Simulation summary

| compound | symmetry | theory | remark | result |
|---|---|---|---|---|
| LaRh | P63/mmc | r2SCAN | - | theoretical E_g 0.00 eV |
| LaPt2Si(010) | #63 | RPBE | - | E_ads(C) from RPBE 3.75 eV; RPBE adsorption energy of CH3 0.41 eV; ΔE_C* − ΔE_CH3* from RPBE 3.34 eV |
| BaNbF6 | #166 | r2SCAN | - | average volume per atom 15.2 Å^3/atom |
| SnS:Na,Pb ([Na] = 10^19.46 cm⁻³, [Pb] = 10^19.4 cm⁻³) grown at 350 °C with anion share 1 | - | r2SCAN | an upper limit | log₁₀(compensating charge density/cm⁻³) 12 |